First-principles data

harmonic transition-state theory on rev-vdW-DF2 predicts that the reaction AlH(CH3)2* → AlH(CH3)* + CH3* on Al/Rh-terminated RhAl(110) precovered with 5.9 Cl per nm² (1.01 nm² cell) (remark: this method missed its lab check on clean surfaces' barriers; a bond is so stretched that an adsorbate may be little more than its pieces; the layer rearranges into a higher form than its reference, and a lower one may exist; it may split as it lands; no saddle, and the path may rise further) has a log10 k_fwd (s⁻¹) at 200 °C of 8.7, a log10 k_fwd (s⁻¹) at 300 °C of 9.3 and a log10 k_fwd (s⁻¹) at 400 °C of 9.8.
binary-encounter-Bethe (BEB) theory on Hartree-Fock orbitals with an ωB97M-V threshold gives gaseous Rh(CO)(NO) (name: carbonyl(nitrosyl)rhodium) (remark: not checked against measurements; its ionization threshold is unsure) a total EI cross section (10 eV) of 0.271 Å² and a total EI cross section (12 eV) of 0.882 Å².
HSE06 ΔSCF on r2SCAN+rVV10 geometries predicts that an N atom (in C12H29N3Ta; bonded to C and Ta) of the adsorbed product of the step O-H* + Ta(NtBu)(NEt2)3 → O-Ta(NtBu)(NEt2)2* + HNEt2 on amorphous Ta₂O₅ with 4.7 OH groups/nm² (adsorbate coverage of 0.79 per nm²) (remark: its lab check passed, but had no case like this; one small patch, and a learned potential made the glass; the surface is metastable, as it has a lower form; the product may have lower forms) has a N 1s BE (vs. E_vac of the adsorbate-free surface, one-point calibration to experiment) of 400.50 eV.
DFT (PBEsol) predicts that the band of the B-O stretch of O bonded to B and Si (one mode per cell) at the reacting site after the step O-H* + BCl3 → O-BCl2* + HCl on α-cristobalite SiO₂(101) surface with 4.9 single silanol groups per nm² (1.6 nm² surface cell) (remark: the product may have lower forms) has an average length of the stretching bonds of 1.338 Å.
r2SCAN on HSE06 geometries predicts that a S dopant on a N site complexed with a Li dopant on an Al site in aluminum nitride (charge +1, spin 1, about Cs symmetry, nucleus: Al with 4 N at 1.86 to 1.93 Å, 1.93 Å from the atom with the most spin, mean of 2 alike) has a ²⁷Al nuclear quadrupole coupling constant (NQCC) of 7.15 MHz and a spin density integrated over the atom's Voronoi cell of 0.002 electrons.
HSE06 hybrid DFT gives In on Hf's site next to N on O's site in monoclinic HfO2 (P21/c) (charge +3, spin 1/2, on the O site with 3 Hf at a mean 2.08 Å, about C1 symmetry, nucleus: O with 1 N at 1.37 Å and 3 Hf at 2.24 to 2.38 Å, 1.37 Å from the atom with the most spin) an atomic p spin population ρp (PAW sphere) of 0.079 electrons.
HSE06 ΔSCF on r2SCAN+rVV10 geometries predicts that a Hf atom (in Cl2HHfO; bonded to O and 2 Cl, and to 3 O of the surface) of the adsorbed product of the step O-HfCl3* + H2O → O-HfCl2(OH)* + HCl (earlier: HfCl4 binds at O-H and loses Cl as HCl) on amorphous InGaZnO₄ with 6.9 OH groups/nm² (adsorbate coverage of 0.86 per nm²) (remark: not checked against measurements; one small patch, and a learned potential made the glass; the surface is metastable, as it has a lower form; the product may have lower forms; less sure for a transition metal in a compound) has a XPS chemical shift of Hf 4f7/2 vs. Hf bonded to 4 Cl in HfCl₄(g) of -3.14 eV.
HSE06 hybrid DFT gives a vacancy on the Al sublattice complexed with a N dopant on an O site in theta-aluminum oxide (charge 0, spin 1, on the Al site with 4 O at a mean 1.77 Å and the O site with 3 Al at a mean 1.83 Å, about Cs symmetry, nucleus: O with 1 N at 1.27 Å and 2 Al at 1.94 to 1.95 Å, 1.27 Å from the atom with the most spin) an atomic p spin population ρp (PAW sphere) of 0.262 electrons.
HSE06 hybrid DFT gives Ca on Y's site next to F on O's site in cubic Y2O3 (Ia-3) (charge +1, spin 1/2, on the Y site with 6 O at a mean 2.28 Å, about C1 symmetry, nucleus: O with 4 Y at 2.26 to 2.34 Å, 2.86 Å from the atom with the most spin) an isotropic ¹⁷O HFCC of -6.84 MHz, an electron–nuclear dipolar coupling constant T for ¹⁷O (A∥ = A_iso + 2T) of -9.74 MHz, a ¹⁷O quadrupole coupling constant of -1.43 MHz, an EFG asymmetry parameter η of 0.26, a spin density integrated over the atom's Voronoi cell of 0.056 electrons and a site-projected net spin of s character (PAW sphere) of 0.001 electrons.
r2SCAN meta-GGA gives an O atom (bonded to 1 Ga and 2 Zn; 2.96 Å from the defect) at interstitial H (charge -1; as a hydroxyl; nearest metals Ga at 2.4 Å, Zn at 2.5 Å, Ga at 2.7 Å, Zn at 2.8 Å and Ga at 2.9 Å) in amorphous Ga-Zn-O with Ga:Zn = 2:1 (remark: not checked against measurements; a learned potential made the glass; metals trap two of the electrons; includes a lasting rearrangement of the glass; without the cell's charged background, about 0.2 eV higher per unit of positive charge; with the core hole its sign may differ) an initial-state O 1s core-level binding energy shift relative to the O average in the defect-free film of -0.57 eV and an O 1s BE shift (initial state only, same atom, defective minus pristine) of 0.06 eV.
HSE06 (partly with r2SCAN force constants) + T-matrix and Boltzmann transport gives a Cl dopant on a C site in 4H-silicon carbide (4H phase, C h-site, charge state 0, spin moment 1 μB per defect, defect density 1e20 cm^-3, averaged over crystal directions) (remark: the same calculation in r2SCAN missed its lab check; leaves out scattering by the defect's spin or reorientation; from a small supercell, whose images affect the defect strongly) a decrease in the lattice contribution to the thermal conductivity at 300 K of 51 % and a Δ(1/κ) at 300 K of 2.2 m K/kW.
r2SCAN meta-GGA predicts that interstitial H in amorphous In-Ga-Sn oxide (In:Ga:Sn = 4:1:1) (Fermi level at the conduction band minimum, against ½H2) (remark: a learned potential made the glass; the activation energy is too high, to judge by measurements on In-Ga-Zn oxides) has an inter-sample standard deviation of the lowest formation energy plus the long-range migration barrier, charge state +1 of 0.05 eV.